DFT results

According to r2SCAN+U and HSE06, Na<sub>2</sub>Mn(SO<sub>4</sub>)<sub>2</sub> (C2/c, monoclinic) has a strongest infrared line of 1066 cm-1, a strongest infrared line's intensity of 1757 km/mol, a total infrared intensity of 6863 km/mol and a highest polar longitudinal frequency of 1221 cm-1.
At the r2SCAN level, Ba6Nb2O11 (P1) shows a strongest infrared line of 547 cm-1, a strongest infrared line's intensity of 1365 km/mol, a total infrared intensity of 18679 km/mol and a highest polar longitudinal frequency of 756 cm-1.
At the r2SCAN+U and HSE06 level, Ba<sub>6</sub>Y<sub>2</sub>Fe<sub>4</sub>O<sub>15</sub> (P2/c, monoclinic) shows a strongest infrared line of 565 cm-1, a strongest infrared line's intensity of 2311 km/mol, a total infrared intensity of 20945 km/mol and a highest polar longitudinal frequency of 785 cm-1.
At the r2SCAN+rVV10 and r2SCAN level, Ag<sub>2</sub>MgSnSe<sub>4</sub> (I-42m, tetragonal) shows a strongest infrared line of 261 cm-1, a strongest infrared line's intensity of 544 km/mol, a total infrared intensity of 1328 km/mol and a highest polar longitudinal frequency of 296 cm-1.
At the r2SCAN+rVV10 and r2SCAN level, CdZnSe<sub>2</sub> (P-4m2, tetragonal) shows a strongest infrared line of 179 cm-1, a strongest infrared line's intensity of 300 km/mol, a total infrared intensity of 666 km/mol and a highest polar longitudinal frequency of 232 cm-1.
At the r2SCAN level, YCuSnS3 (Ama2, No. 40) shows a strongest infrared line of 208 cm-1, a strongest infrared line's intensity of 759 km/mol, a total infrared intensity of 2902 km/mol and a highest polar longitudinal frequency of 313 cm-1.
At the r2SCAN level, Sr2AlVO6 (Fm-3m) shows a strongest infrared line of 273 cm-1, a strongest infrared line's intensity of 10946 km/mol, a total infrared intensity of 15198 km/mol and a highest polar longitudinal frequency of 748 cm-1.
According to r2SCAN+rVV10 and r2SCAN, W<sub>3</sub>Te<sub>4</sub>Se<sub>2</sub> (P3m1, trigonal) has a strongest infrared line of 202 cm-1, a strongest infrared line's intensity of 200 km/mol, a total infrared intensity of 285 km/mol and a highest polar longitudinal frequency of 293 cm-1.